DFT results

[DD-PBE0 on HSE06 geometries] 4H-SiC, pair made of antisite Si on the C sublattice and an O interstitial defect, 4H polytype, charge +1, spin 1/2, on the quasi-cubic site of C, about C1 symmetry, nucleus: C with 4 Si at 1.87 to 1.89 Å, 5.91 Å from the atom with the most spin (remark: this charge is never the stable one): A_iso(¹³C) = 16.4 MHz, axial component b of the carbon-13 hyperfine tensor (A∥ = a + 2b) = 2.54 MHz, net spin within the atom's Voronoi cell = 0.026 electrons
[r²SCAN on HSE06 geometries] cubic diamond (C), substitutional S atom, charge -1, spin 1/2, about C2v symmetry, nucleus: C with 3 C at 1.52 to 1.53 Å and 1 S at 1.79 Å, 1.79 Å from the atom with the most spin, mean of 2 alike (remark: probably depends on the cell's size; in a test radical the isotropic part was over 25% off the all-electron value): A_iso(¹³C) = 159 MHz, axial component b of the carbon-13 hyperfine tensor (A∥ = a + 2b) = 7.69 MHz